DFT results

## bare Ge(100) slab with p(2×2) dimer buckling, Cl atom (bonded to Ge of the surface) of reacted ClF3 (split into Cl (on Ge) and 3 × F (on Ge)), surface concentration Γ = 0.78 nm⁻²
r2SCAN+rVV10 results
remark: other products may be lower
bond length between adsorbate Cl and surface Ge: 2.17 Å
z − z(top heavy atom of the adsorbate-free surface): 1.6 Å

## bare NiAl(110), Cl atom (in Cl3Ge; bonded to Ge, and to Al of the surface; one of 2 alike) of reacted GeCl4 (split into Cl3Ge (on Al and Ni) and Cl (on Al and Ni)), coverage 1.08 per nm²
r2SCAN+rVV10 results
remark: other products may be lower
bonded Cl–Ge distance: 2.31 Å
bond length between adsorbate Cl and surface Al: 2.58 Å
z − z(top heavy atom of the adsorbate-free surface): 2.6 Å

## gaseous germanium dichloride (GeCl2), Cl atom (bonded to Ge; one of 2 alike), free molecule
r2SCAN+rVV10 results
bonded Cl–Ge distance: 2.18 Å

## (2×1)-reconstructed Si0.5Ge0.5(100) with each dimer atom capped by a single H, Cl atom (in Cl3Ge; bonded to Ge; one of 3 alike) of reacted GeCl4 (split into Cl3Ge (on Ge) and Cl (on Si)), surface concentration Γ = 0.82 nm⁻²
r2SCAN+rVV10 results
remark: one random arrangement of the alloy; other products may be lower
bonded Cl–Ge distance: 2.16 Å
z − z(top heavy atom of the adsorbate-free surface): 3.2 Å